Calculated properties

[r²SCAN] SrAg4Si2 (Cmmm): ε1 at 633 nm = -4.2, imaginary part of the dielectric function at 633 nm = 10
[r²SCAN] Tm5Ru2 (C2/c): thulium 5d occupation number per atom = 1.9, occupied Tm 5d band center relative to the Fermi level = -1.91 eV, ruthenium 4d occupation number per atom = 7.6, occupied Ru 4d band center relative to the Fermi level = -2.12 eV
[r2SCAN + spin-orbit coupling] BaCa(CO3)2 (P21/m): valence-band spin splitting = 0.00 meV, VB spin-splitting coefficient α = 0.00 eV Å, conduction-band spin splitting = 0.00 meV, k-linear conduction-band spin-splitting coefficient = 0.00 eV Å
[r2SCAN+rVV10] Hg3PuO2F6 (Cmmm): energy above the hull (EAH) = 0.0 meV atom⁻¹, cohesive energy per atom = 3.62 eV atom⁻¹, crystal density = 9.04 g/cm^3, formation energy E_f calculated with spin–orbit coupling (SOC) = -2.217 eV atom⁻¹
[r²SCAN] ZrNb3V8 (P3m1) (remark: metallic, and in good metals electrons carry most of the heat): Pugh's ratio B/G = 8.52, longitudinal sound velocity = 5.48 km/s, transverse acoustic velocity = 1.75 km/s, Debye-averaged speed of sound = 1.99 km/s, Debye temperature θD = 238 K, minimum phonon thermal conductivity = 0.81 W m⁻¹ K⁻¹
[r²SCAN] Ba2Pd3CuSb4 (P-4m2): mean atoms-in-molecules (AIM) charge on Ba = 1.29 e, mean atoms-in-molecules (AIM) charge on Pd = -0.63 e, mean atoms-in-molecules (AIM) charge on Cu = -0.04 e, mean atoms-in-molecules (AIM) charge on Sb = -0.17 e
[r2SCAN+rVV10] Ba4PdPt (C2/m): elastic stiffness constant C46 = -2.1 GPa
[HSE06] CsZn2AsH2 (Cmcm): calculated band gap = 2.71 eV
[r²SCAN] Mn5GeSi2 (Amm2): Ge magnetic moment = -0.16 μB
[r²SCAN] Y2PtAs2 (P63mc): D(EF) with spin-orbit interaction = 0.14 per eV per atom
[HSE06] Sc6Ge2SeS3 (C2/m): calculated band gap = 0.00 eV
[r2SCAN+rVV10] BaCuBiSb (P4/nmm): barium 5p occupation number per atom = 6.0, occupied Ba 5p band center relative to the Fermi level = -13.42 eV, copper 3d occupation number per atom = 9.8, occupied Cu 3d band center relative to the Fermi level = -3.01 eV, bismuth 6s occupation number per atom = 1.8, occupied Bi 6s band center relative to the Fermi level = -10.36 eV
[r²SCAN] CeAcVN4 (Cmcm): cerium 5d density of states at the Fermi energy per eV per cerium atom = 0.010, cerium 4f density of states at the Fermi energy per eV per cerium atom = 0.080, actinium 6d density of states at the Fermi energy per eV per actinium atom = 0.010, actinium 5f density of states at the Fermi energy per eV per actinium atom = 0.008, vanadium 3d density of states at the Fermi energy per eV per vanadium atom = 0.049, nitrogen 2p density of states at the Fermi energy per eV per nitrogen atom = 0.074
[r²SCAN] Fe4Co2GeSi (P-4m2): worst-axis ρ0λ = 9.45 ×10⁻¹⁶ Ω m², degree of spin polarization of the current = 81 %
[r²SCAN] LaAu5Zn (I-4m2): free-carrier plasma energy without interband screening = 4.20 eV, lowest-energy plasmon = 21.22 eV, plasmonic quality factor −ε1/ε2 at 633 nm = 0.44, solar absorptance of an opaque sample = 37 %, daylight transmittance of a 10 nm film = 30 %, width of the photon-energy range with hyperbolic dispersion = 0.00 eV
[r2SCAN+U] Ce3O4Te (P4/mmm): E_f = -3.50 eV atom⁻¹
[r²SCAN] BaCu3Si2 (C2/m): small-sphere absorption in water over the 400–700 nm range = 20 μm²/μm³, small-sphere absorption in water over the 700–1350 nm range = 6.4 μm²/μm³
[r²SCAN] Be2Cm2GeO7 (P-421m): me* (DOS) = 0.44 mₑ, NC (300 K) = 7.4e+18 per cm³, E(next same-spin CB) − E(lowest CB) = 0.32 eV, hole effective mass = 6.6 mₑ, m*_DOS,h = 5.9 mₑ, valence band effective density of states Nv at 300 K = 3.6e+20 per cm³
[r2SCAN+U+rVV10] C3H9Cl3MnN2O2 (Pca21): mean atoms-in-molecules (AIM) charge on N = -1.34 e, mean atoms-in-molecules (AIM) charge on H = 0.45 e, mean atoms-in-molecules (AIM) charge on Mn = 1.51 e, mean atoms-in-molecules (AIM) charge on C = 0.65 e, mean atoms-in-molecules (AIM) charge on O = -1.26 e, mean atoms-in-molecules (AIM) charge on Cl = -0.76 e
[r²SCAN] TiTa5Mo4 (P4/mmm): magnitude of the spin contribution to the titanium magnetic moment in the presence of SOC = 0.37 μB
[r2SCAN+rVV10] Cs2GeCl5F (I4mm): Ge–F nearest-neighbor distance = 1.80 Å, Ge–Cl nearest-neighbor distance = 2.31 Å, Cs–Cl nearest-neighbor distance = 3.54 Å
[r²SCAN] MoPt6Zn (P4/mmm): intensity reflection coefficient at 450 nm = 70 %, intensity reflection coefficient at 550 nm = 67 %, intensity reflection coefficient at 633 nm = 67 %, intensity reflection coefficient at 650 nm = 67 %
[r²SCAN] Sr3ZnRu2O9 (P-3m1): energy offset ΔE to the next same-spin valence band = 0.02 eV
[r²SCAN] BaTi2P2O (P4/mmm): density of electronic states at εF = 0.22 per eV per atom
[r²SCAN] AuSe2 (P21/m): interband ε2 at 0.5 eV = 0.06, interband ε2 at 0.75 eV = 3.2, interband ε2 at 1 eV = 9.8, interband ε2 at 1.25 eV = 17, interband ε2 at 1.5 eV = 16, interband ε2 at 2 eV = 20
[r²SCAN] Zr2CoZn (P4/mmm): bulk elastic modulus = 122 GPa
[r²SCAN] Mg3CuZn2 (Cmcm): L* value = 92, a* coordinate in CIELAB color space = 1, CIELAB b* (+ yellow, − blue) = -1, CIELAB chroma C* = 2
[r2SCAN+rVV10] TlAgZrTeSeS (P21/m): thallium 6s density of states at the Fermi energy per eV per thallium atom = 0.001, thallium 6p density of states at the Fermi energy per eV per thallium atom = 0.002, silver 4d density of states at the Fermi energy per eV per silver atom = 0.006, zirconium 4d density of states at the Fermi energy per eV per zirconium atom = 0.14, tellurium 5s density of states at the Fermi energy per eV per tellurium atom = 0.001, tellurium 5p density of states at the Fermi energy per eV per tellurium atom = 0.041
[r2SCAN+rVV10 shifted to the HSE06 gap] KErMgCl6 (P-31c) (remark: 4f levels left out): threshold energy for direct absorption of 1 per micrometer = 6.97 eV, calculated absorption onset relative to the band gap = 0.07 eV, threshold energy for direct absorption of 10 per micrometer = 7.06 eV, α at 589 nm (direct transitions only) = 0.00 per μm, ideal solar cell efficiency η (thickness L = 0.5 μm, direct absorption) = 0.0 %
[r2SCAN + spin-orbit coupling] BaSrMgS3 (Pnma): valence-band spin splitting = 0.00 meV, VB spin-splitting coefficient α = 0.00 eV Å, conduction-band spin splitting = 0.00 meV, k-linear conduction-band spin-splitting coefficient = 0.00 eV Å
[r²SCAN] Sr2In2Al (C2/m): interband ε2 at 0.5 eV = 26, interband ε2 at 0.75 eV = 21, interband ε2 at 1 eV = 19, interband ε2 at 1.25 eV = 22, interband ε2 at 1.5 eV = 26, interband ε2 at 2 eV = 21
[r²SCAN] copper iron diselenide (CuFeSe2) (P-42m): effective mass of electrons = 3.10 mₑ